Computed values

1. 6H-SZn (P6₃mc), -3% uniaxial deformation along [112̄0]: r2SCAN average electron effective mass 0.20 mₑ; vs lab value: unstrained SZn (phase not stated): electron mass 0.28 m_e (at Γ)
2. Al₄GaSb₅ (I4̄m2): SCAN average electron effective mass 0.13 mₑ
3. Al₄As₂GaP₃ (Cm): PBEsol (remark: doubtful) average electron effective mass 0.32 mₑ
4. CdZn5Se2Te4 (P3m1), on the lattice of MgZn5Se2Te4: MVS average electron effective mass 0.26 mₑ
5. K₂MgSe₃SiTe (Cm): r2SCAN average electron effective mass 0.53 mₑ
6. C-type Lu₂O₇Si₂, P = 3 GPa: PBEsol average electron effective mass 0.46 mₑ
7. C₂H₆N₄Se₂ (P2₁/c), under biaxial strain of +1.5% in the (001) plane: r2SCAN average electron effective mass 2.98 mₑ
8. O₈P₂RbTa (C2/m), +1.5% [001] uniaxial strain, lateral dimensions fixed: HSE06 (remark: doubtful) average electron effective mass 1.11 mₑ
9. C₃H₉Br₂IO (C2/c): PBEsol (remark: doubtful: the k-points may have missed a band edge, or a crossing of bands) average electron effective mass 1.57 mₑ
10. ScBiO4 (Cmmm): r2SCAN average electron effective mass 0.26 mₑ
11. N₂OTaY (P4mm), P = 10 GPa: WC average electron effective mass 0.20 mₑ
12. AgBr₆RbSi (P312): LDA average electron effective mass 0.64 mₑ
13. C (C2/m), -1% uniaxial deformation along [100]: HSE06 average electron effective mass 0.42 mₑ; vs lab value: unstrained C (diamond, Fd-3m): electron mass 0.386 m_e (single crystal, conductivity, time-resolved cyclotron resonance)
14. Ba₃HfMnO₉Ti (P3m1): r2SCAN (remark: doubtful) average electron effective mass 0.81 mₑ
15. wolframite-type GaNbO₄: PBEsol average electron effective mass 1.05 mₑ
16. LaMg₂O₆Ta (R3): PBEsol (remark: doubtful) average electron effective mass 2.44 mₑ